With PBEsol, we obtain for the band of the bend of OH bonded to Si (the 2nd highest in wavenumber of 3 such; one mode per cell) at the reacting site after the step O-H* + Si(nPr)(OMe)3 → O-Si(OMe)3* + C3H8 on hydroxylated (101) face of α-cristobalite SiO$_{2}$ with 4.9 OH nm⁻² present as single silanols (cell area 1.6 nm²) (remark: not checked against measurements; the product may have lower forms) an infrared intensity per cell for polarization perpendicular to the surface of 3.8 km/mol.
Calculations on the band of the Si-B stretch of BH3 bonded to Si (one mode per cell) at the reacting site after the step B2H6(g) → BH3* + BH3(g) (at two neighbouring top atoms (bare Si and bare Si)) on Si(111) slab with H atoms on the remaining surface sites (cell area 1.2 nm²) with rev-vdW-DF2 (remark: not checked against measurements; the product may have lower forms) yield an infrared intensity per cell for polarization perpendicular to the surface of 2.3 km/mol.